Within HSE06, Y₆AsP₄Bi in C2/m, No. 12 is found to have a calculated VBM–CBM gap of 0.00 eV.